DFT results

compound & symmetry & system & functional & remark & result & measured \\
\hline
PbSn2Se3 & P-3m1 & (11-20) surface, 4.2 Å film & DFT (PBEsol) & - & surface energy 0.25 J/m² & - \\
FeCoSi2 & P21 & (100) surface, 4.4 Å film & DFT (PBEsol) & - & largest spin moment on one atom 1.738 μB & - \\
SnGeSb4Te8 & P2/m & - & HSE06@PBE & doubtful: the step to a band edge, which was taken from another method's bands, may not hold here & theoretical band gap 0.45 eV & - \\
TiRuNiAl & P4mm & (110) surface, 6.4 Å film & DFT (PBEsol) & - & surface energy 2.14 J/m² & - \\
O$_3$SnZn & R32 & - & DFT (PBE) & doubtful & theoretical band gap 0.98 eV & O3SnZn (phase not stated): band gap = 3.5 eV (1e+20 carriers per cm³) \\
O$_5$Ta$_2$ & Cmmm & (010) slab, 19.7 Å film & DFT (PBEsol) & doubtful: it includes the strain energy of another functional's geometry & surface energy 0.79 J/m² & - \\
CuGeLi$_2$ & F$\bar{4}$3m & (110) slab, 6.4 Å film & PET-MAD-S 1.6 (machine-learned potential) & - & surface energy 0.98 J/m² & - \\
ordered Ge$_{1.5}$Si$_{1.5}$N$_4$ & P$\bar{6}$ & neutral Si-on-Ge antisite, 28-atom cell, from the pure elements & r2SCAN meta-GGA & - & formation energy -2.61 eV & - \\
Co2NiRuSi8 & P4/mmm & - & DFT (PBEsol) & doubtful: it includes the strain energy of another functional's geometry & energy of mixing from Ni3RuSi8 and Co3RuSi8 in the Pm-3m structure -6.982 meV/atom & - \\
CaGe & Cmcm & - & SevenNet-0 (machine-learned potential) & - & formation energy -0.68 eV per atom & - \\
InPd$_3$ & Pm$\bar{3}$m & - & r2SCAN meta-GGA & - & density of states within about 0.2 eV of the Fermi level 0.698 states/eV per atom; mean Fermi velocity 3.944 10⁵ m/s & - \\
CdMg$_5$ & C2/m & (010) slab, 14.3 Å film & DFT (PBE) & - & work function 3.42 eV & - \\